With PET-OMat-S (machine-learned potential), we obtain for Ge1 Mo1 Si3 Ti1 (space group Amm2, orthorhombic) an enthalpy of formation of -0.36 eV/atom. Calculations on ordered HgTe0.25Se0.75 (space group P-43m, cubic) with PBEsol+D3 yield an enthalpy of formation of -0.15 eV/atom. With PBE, we obtain for Ga3 Pt1 Rh2 V3 (space group P-62m, hexagonal) an enthalpy of formation of -0.41 eV/atom. Calculations on B1 Ga3 In4 N8 (space group Pm, monoclinic) with MACE-MPA-0 (machine-learned potential) yield an enthalpy of formation of -0.13 eV/atom. With LDA, we obtain for C2 Hf2 N3 Ti3 (space group Imm2, orthorhombic) (remark: doubtful: it includes the strain energy of another functional's geometry) an enthalpy of formation of -1.64 eV/atom. With SCAN, we obtain for O6 Pb2 Ta1 Ti1 (space group P4/mmm, tetragonal) (remark: doubtful: it includes the strain energy of another functional's geometry) an enthalpy of formation of -2.46 eV/atom. Calculations on ordered K0.5Rb0.5SnI3 (space group P4/mmm, tetragonal) with PBE+D3(BJ) yield an enthalpy of formation of -1.15 eV/atom. Calculations on TiTaRu4 (space group F-43m) with PBE yield an enthalpy of formation of -0.10 eV/atom. With PBE, we obtain for O2 Zr1 (space group P4_2/nmc, tetragonal) (remark: doubtful: it includes the strain energy of another functional's geometry) an enthalpy of formation of -3.38 eV/atom. Experiment gives O2 Zr1 (phase not stated) a formation enthalpy of -1100 kJ/mol, or -3.8 eV/atom (298 K). With MACE-MPA-0 (machine-learned potential), we obtain for alpha-GeS (remark: doubtful: it includes the strain energy of another functional's geometry) an enthalpy of formation of -0.26 eV/atom. Experimentally, GeS (Pnma) has a formation enthalpy of -69 kJ/mol, or -0.358 eV/atom (298 K). Calculations on CsCl-type TiZn (starting from the Pmma phase) with PBE yield an enthalpy of formation of -0.19 eV/atom. With revPBE+D3(BJ), we obtain for Ca1 Cs5 P3 Sr1 (space group I-4m2, tetragonal) (remark: doubtful: it includes the strain energy of another functional's geometry) an enthalpy of formation of -0.37 eV/atom. With LDA, we obtain for ordered In0.75Ga0.25Se (space group I-42m, tetragonal) an enthalpy of formation of -0.44 eV/atom. Calculations on Co2 Ge3 Zr3 (space group Cmcm, orthorhombic) with PBE yield an enthalpy of formation of -0.71 eV/atom. With PBEsol, we obtain for lithium niobate-type TiFeO3 an enthalpy of formation of -2.27 eV/atom. When TiFeO3 (ilmenite, R-3) is measured, the formation enthalpy is -297.9 kcal/mol (298 K). Calculations on Ge2 Ir5 Pd1 Si1 (space group Amm2, orthorhombic) with PBE (remark: doubtful: it includes the strain energy of another functional's geometry) yield an enthalpy of formation of -0.15 eV/atom. With BLYP, we obtain for Ge3 Ni1 Pd5 (space group Amm2, orthorhombic) (remark: doubtful: it includes the strain energy of another functional's geometry) an enthalpy of formation of -0.30 eV/atom. With r²SCAN, we obtain for ordered Sc0.5In0.5N (space group Fd-3m, cubic) an enthalpy of formation of -1.03 eV/atom. Calculations on ordered Hf0.5Zr0.5GeO4 (space group P-4m2, tetragonal) with MACE-MPA-0 (machine-learned potential) yield an enthalpy of formation of -2.60 eV/atom. Calculations on In1 Se1 (space group P6_3/mmc, hexagonal) with PBE yield an enthalpy of formation of -0.41 eV/atom. In experiments on In1 Se1 (phase not stated), the formation enthalpy is -28 kcal/mol (298 K). With MACE-MPA-0 (machine-learned potential), we obtain for Cu3 Mg1 O4 (space group P3m1, trigonal) an enthalpy of formation of -1.10 eV/atom. Calculations on Co3 Ge1 Si2 Ti3 (space group P-62m, hexagonal) with MACE-MPA-0 (machine-learned potential) yield an enthalpy of formation of -0.73 eV/atom. With PBE, we obtain for Laves phase RbBi2 (remark: doubtful) an enthalpy of formation of -0.29 eV/atom. Calculations on Ag3 Ge2 In2 (space group C2/m, monoclinic) with PET-OMat-S (machine-learned potential) (remark: doubtful) yield an enthalpy of formation of 0.12 eV/atom.